BCl3 on GaN(10-10) with full OH coverage of the top Ga atoms and full H coverage of the top N atoms (one per atom), intact molecule, surface coverage 1.01 nm^-2
functional: r2SCAN+rVV10
remark: at best metastable, as a reacted form is lower in r2SCAN+rVV10; a bond of the surface opens
deformation energy of the surface: 2.65 eV
deformation energy of the adsorbate: 2.55 eV
interaction energy of the deformed adsorbate and surface: -6.93 eV
nonlocal dispersion term of the adsorption energy: -0.38 eV
zero-point energy change on adsorption: 0.02 eV
highest harmonic wavenumber of the adsorbate: 1181 cm-1

N on the clean (001) surface of monoclinic ZrO2, 0.93/nm² coverage
functional: r2SCAN+rVV10
remark: distant slab atoms move, so it may depend on the cell's size; the surface is metastable, as it has a lower form; a bond of the surface opens
deformation energy of the surface: 2.43 eV
interaction energy of the deformed adsorbate and surface: -4.77 eV
nonlocal dispersion term of the adsorption energy: -0.14 eV
zero-point energy change on adsorption: 0.10 eV
highest harmonic wavenumber of the adsorbate: 1153 cm-1

EtSH adsorbed on AlN(0001), with OH on three in four of the top Al atoms and H2O on the rest, intact molecule, surface coverage 1.00 nm^-2
functional: r2SCAN+rVV10
remark: the slab has an unscreened polarization field; the surface is metastable, as it has a lower form
deformation energy of the surface: 0.13 eV
deformation energy of the adsorbate: 0.00 eV
interaction energy of the deformed adsorbate and surface: -0.59 eV
nonlocal dispersion term of the adsorption energy: -0.23 eV

InMe3 adsorbed on Ge(100)-(2×1), with one SH and one H on each dimer, and every SH on the same side of the row, intact molecule, surface coverage 0.78 nm^-2
functional: r2SCAN+rVV10
remark: at best metastable, as a reacted form is lower in r2SCAN+rVV10
deformation energy of the surface: 0.04 eV
deformation energy of the adsorbate: 0.06 eV
interaction energy of the deformed adsorbate and surface: -0.85 eV
nonlocal dispersion term of the adsorption energy: -0.33 eV

GeCl4 adsorbed on H-terminated Si(111), with one H on each top Si atom, intact molecule, surface coverage 0.87 nm^-2
functional: r2SCAN+rVV10
deformation energy of the surface: 0.00 eV
deformation energy of the adsorbate: 0.00 eV
interaction energy of the deformed adsorbate and surface: -0.28 eV
nonlocal dispersion term of the adsorption energy: -0.23 eV
zero-point energy change on adsorption: 0.01 eV
highest harmonic wavenumber of the adsorbate: 450 cm-1

Si2Cl6 on the (101) face of fluorinated anatase TiO2 with 5.2 terminal F and 5.2 bridging F per nm², intact molecule, surface coverage 0.86 nm^-2
functional: r2SCAN+rVV10
deformation energy of the surface: 0.01 eV
deformation energy of the adsorbate: 0.08 eV
interaction energy of the deformed adsorbate and surface: -0.58 eV
nonlocal dispersion term of the adsorption energy: -0.43 eV

NO adsorbed on β-Si3N4(0001) with 6.0 OH and 6.0 NH per nm², coverage 0.67 per nm², intact
functional: r2SCAN+rVV10
remark: the surface is metastable, as it has a lower form
deformation energy of the surface: 0.01 eV
deformation energy of the adsorbate: 0.00 eV
interaction energy of the deformed adsorbate and surface: -0.24 eV
nonlocal dispersion term of the adsorption energy: -0.11 eV
zero-point energy change on adsorption: 0.03 eV
highest harmonic wavenumber of the adsorbate: 1960 cm-1

SF6 on aminated monoclinic-phase HfO2(001), 3.8 μ₂-NH2 and 3.8 μ₂-OH per nm², intact molecule, surface coverage 0.95 nm^-2
functional: r2SCAN+rVV10
remark: the surface is metastable, as it has a lower form
deformation energy of the surface: 0.00 eV
deformation energy of the adsorbate: 0.00 eV
interaction energy of the deformed adsorbate and surface: -0.36 eV
nonlocal dispersion term of the adsorption energy: -0.27 eV

MeOH adsorbed on hydroxylated α-Al2O3(0001), with 5.1 terminal OH and 5.1 bridging OH per nm², coverage 0.73 per nm², intact
functional: r2SCAN+rVV10
remark: a bond of the surface opens
deformation energy of the surface: 1.02 eV
deformation energy of the adsorbate: 0.05 eV
interaction energy of the deformed adsorbate and surface: -2.21 eV
nonlocal dispersion term of the adsorption energy: -0.25 eV
zero-point energy change on adsorption: 0.10 eV
highest harmonic wavenumber of the adsorbate: 3369 cm-1

pyridine adsorbed on 4H-SiC(000-1), with one H on each top C atom, coverage 1.02 per nm², intact
functional: r2SCAN+rVV10
deformation energy of the surface: 0.00 eV
deformation energy of the adsorbate: 0.00 eV
interaction energy of the deformed adsorbate and surface: -0.39 eV
nonlocal dispersion term of the adsorption energy: -0.30 eV

Hf(NEtMe)4 adsorbed on fluorinated β-Ga2O3(010), with 2.9 terminal F and 8.7 bridging F per nm², intact molecule, surface coverage 0.49 nm^-2
functional: r2SCAN+rVV10
remark: the surface is metastable, as it has a lower form; a bond of the surface opens
deformation energy of the surface: 2.69 eV
deformation energy of the adsorbate: 2.23 eV
interaction energy of the deformed adsorbate and surface: -8.76 eV
nonlocal dispersion term of the adsorption energy: -1.12 eV